* Y2CuPt [Fm-3m]: PBEsol DOS near E_F (about ±0.2 eV) 0.630 states/eV per atom, mean magnitude of the group velocity on the Fermi surface 5.273 10⁵ m/s, intraband plasma frequency ω_p (isotropic average) 5.183 eV, product of resistivity and electron mean free path, averaged over directions 10.86 10⁻¹⁶ Ω m²
* C₃NbVW [Imm2, orthorhombic]: r²SCAN DOS near E_F (about ±0.2 eV) 0.499 states/eV per atom, intraband plasma frequency ω_p (isotropic average) 6.718 eV, product of resistivity and electron mean free path, averaged over directions 6.664 10⁻¹⁶ Ω m²
* Ag₂GePtSr [I4mm, tetragonal]: PBEsol DOS near E_F (about ±0.2 eV) 0.452 states/eV per atom, G_Hill 26.96 GPa, isotropic Young's modulus in the Voigt–Reuss–Hill (VRH) scheme 73.11 GPa, c11 98.45 GPa, c12 65.03 GPa, c13 80.57 GPa
* C₃GeSi₄ [P4̄3m, cubic], +1.6% biaxial strain in (001), no Poisson relaxation: HSE03 DOS near E_F (about ±0.2 eV) 0.073 states/eV per atom, strain energy 7.872 meV atom⁻¹, average in-plane stress (σ_xx + σ_yy)/2 (tensile > 0) 6.023 GPa
* GaOsTl [I4mm, tetragonal]: PBEsol DOS near E_F (about ±0.2 eV) 0.222 states/eV per atom, mean magnitude of the group velocity on the Fermi surface 4.902 10⁵ m/s, G_Hill 56.82 GPa, isotropic Young's modulus in the Voigt–Reuss–Hill (VRH) scheme 145.4 GPa, c11 205.2 GPa, c12 124.3 GPa
* AuC₂Hf₄Si [P6̄m2, hexagonal]: mBEEF DOS near E_F (about ±0.2 eV) 0.446 states/eV per atom
* HfLu₃Pd₄ [Cm, monoclinic], under uniaxial strain of +1.6% in the [001] direction, other dimensions fixed: PBEsol DOS near E_F (about ±0.2 eV) 0.584 states/eV per atom, strain energy 2.722 meV atom⁻¹, stress along the uniaxial loading direction (positive for tension) 2.639 GPa
* Ba₂Cd₃Ge [R3̄m, rhombohedral]: r²SCAN DOS near E_F (about ±0.2 eV) 0.644 states/eV per atom, G_Hill 18.84 GPa, isotropic Young's modulus in the Voigt–Reuss–Hill (VRH) scheme 48.60 GPa, c11 66.84 GPa, c12 28.17 GPa, c13 26.24 GPa
* Ta₃V₂ [R3̄m, rhombohedral], fixed V₂Mo₃ cell: PBEsol DOS near E_F (about ±0.2 eV) 1.259 states/eV per atom, intraband plasma frequency ω_p (isotropic average) 6.649 eV, intraband plasma frequency ω_p (E ∥ ab) 6.468 eV, c-axis Drude plasma frequency 6.999 eV, product of resistivity and electron mean free path, averaged over directions 5.471 10⁻¹⁶ Ω m², bulk resistivity × MFP, basal plane 5.766 10⁻¹⁶ Ω m²
* ScO2 [P-1]: WC DOS near E_F (about ±0.2 eV) 0.321 states/eV per atom
* C₂SiW [Pmn2₁, orthorhombic]: PBEsol DOS near E_F (about ±0.2 eV) 0.475 states/eV per atom
* Ag₄As₂Ca [R3̄m, rhombohedral]: HSE06 DOS near E_F (about ±0.2 eV) 0.048 states/eV per atom